[DFT (LDA)] NaCu3ZrTe2S2 in Cmm2: enthalpy of formation = -0.67 eV atom⁻¹
[OFR2] SrTiIr in P4/nmm, V substituting for Ti, 1 in 8 (remark: doubtful: it includes the strain energy of another functional's geometry): energy of substitution = 0.85 eV
[DFT (r2SCAN)] chalcopyrite MgGeP2: lattice constant a = 5.757 Å, lattice parameter c = 10.62 Å
[DFT-PBEsol] Ir2RhPt in P4/mmm: average DOS within approximately ±0.4 eV of the Fermi level = 1.284 states/eV per atom
[HISS] A15 Nb3Si in Pm-3n, Bi substituting for Si, 25% Bi: average DOS within approximately ±0.4 eV of the Fermi level = 0.747 states/eV per atom
[GFN1-xTB (tight binding)] MgAg2I4 in I-42m: computed band gap = 2.71 eV
[r2SCAN+SOC] WMn2 in P63/mmc, Mo substituting for Mn (site 1 of 2), 1 in 24: average DOS within approximately ±0.4 eV of the Fermi level = 1.188 states/eV per atom
[DFT (r2SCAN)] SrYPb6 in Fm-3m, Sn dopant on a Pb site (SnPb), 1 in 24: energy of substitution = 0.06 eV